Relaxed structures from a DFT study of InAlP2 (P-4m2) with Zn on 3.12% of the Al sites (3.4×10²⁰ cm⁻³); ordered alloy, periodic array of neutral dopants, at the undoped r2SCAN lattice

They can include metastable forms, forms that only their symmetry keeps from distorting, and reference structures, such as a clean host or a free molecule. Many lattices were held, and may come from another functional.

A doped cell (31 Al, 32 In, 64 P and 1 Zn atoms), relaxed in r2SCAN on the undoped crystal's lattice:
128
Lattice="16.0655 0 0 0 16.0655 0 8.0328 8.0328 11.3876" pbc="T T T"
In 4.022 0.027 0.016
In 8.029 0.003 0
In 12.053 0.003 0
In 16.06 0.027 0.016
In 4.022 3.989 0.016
In 8.029 4.013 0
In 12.053 4.013 0
In 16.06 3.989 0.016
In 4.018 8.027 0.001
In 16.064 8.027 0.001
In 4.018 12.055 0.001
In 16.064 12.055 0.001
P 4.027 2.008 1.563
P 8.04 2.008 1.553
P 12.042 2.008 1.553
P 16.055 2.008 1.563
P 4.015 6.021 1.55
P 8.032 6.024 1.551
P 12.05 6.024 1.551
P 16.067 6.021 1.55
P 4.016 10.041 1.55
P 8.032 10.041 1.552
P 12.05 10.041 1.552
P 16.066 10.041 1.55
P 4.015 14.061 1.55
P 8.032 14.058 1.551
P 12.05 14.058 1.551
P 16.067 14.061 1.55
Zn 2.008 2.008 2.847
Al 6.018 2.008 2.833
Al 10.041 2.008 2.846
Al 14.064 2.008 2.833
Al 6.02 6.02 2.847
Al 10.041 6.023 2.846
Al 14.062 6.02 2.847
Al 2.008 10.041 2.848
Al 6.023 10.041 2.848
Al 10.041 10.041 2.847
Al 14.059 10.041 2.848
Al 6.02 14.062 2.847
Al 10.041 14.059 2.846
Al 14.062 14.062 2.847
Al 18.074 6.018 2.861
Al 18.074 14.064 2.861
P 6.021 4.015 4.143
P 10.041 4.016 4.143
P 14.061 4.015 4.143
P 18.074 4.027 4.13
P 6.024 8.032 4.142
P 10.041 8.032 4.142
P 14.058 8.032 4.142
P 18.074 8.04 4.141
P 18.074 12.042 4.141
P 6.024 12.05 4.142
P 10.041 12.05 4.142
P 14.058 12.05 4.142
P 6.021 16.067 4.143
P 10.041 16.066 4.143
P 14.061 16.067 4.143
P 18.074 16.055 4.13
In 8.027 4.018 5.693
In 12.055 4.018 5.693
In 16.093 4.022 5.678
In 20.055 4.022 5.678
In 8.032 8.033 5.695
In 12.05 8.033 5.695
In 16.069 8.029 5.694
In 20.079 8.029 5.694
In 8.032 12.049 5.695
In 12.05 12.049 5.695
In 16.069 12.053 5.694
In 20.079 12.053 5.694
In 8.027 16.064 5.693
In 12.055 16.064 5.693
In 16.093 16.06 5.678
In 20.055 16.06 5.678
P 8.033 6.025 7.248
P 12.049 6.025 7.248
P 16.063 6.024 7.249
P 20.084 6.024 7.249
P 8.034 10.041 7.247
P 12.048 10.041 7.247
P 16.066 10.041 7.244
P 20.081 10.041 7.244
P 8.033 14.057 7.248
P 12.049 14.057 7.248
P 16.063 14.058 7.249
P 20.084 14.058 7.249
P 8.033 18.074 7.245
P 12.049 18.074 7.245
P 16.066 18.074 7.237
P 20.081 18.074 7.237
Al 6.023 6.026 8.541
Al 10.041 6.03 8.546
Al 14.059 6.026 8.541
Al 18.074 6.026 8.54
Al 10.041 10.041 8.55
Al 14.058 10.041 8.541
Al 18.074 10.041 8.541
Al 22.089 10.041 8.541
Al 6.023 14.056 8.541
Al 10.041 14.052 8.546
Al 14.059 14.056 8.541
Al 18.074 14.056 8.54
Al 10.041 18.074 8.541
Al 14.063 18.074 8.536
Al 18.074 18.074 8.532
Al 22.085 18.074 8.536
P 10.041 8.033 9.845
P 14.057 8.031 9.832
P 18.074 8.033 9.837
P 22.091 8.031 9.832
P 10.041 12.049 9.845
P 18.074 12.049 9.837
P 14.057 12.051 9.832
P 22.091 12.051 9.832
P 10.041 16.065 9.836
P 14.057 16.066 9.833
P 18.074 16.067 9.834
P 22.09 16.066 9.833
P 10.041 20.082 9.836
P 14.057 20.081 9.833
P 18.074 20.081 9.834
P 22.09 20.081 9.833
In 16.065 16.064 11.386
In 20.082 16.064 11.386
In 16.065 20.083 11.386
In 20.082 20.083 11.386
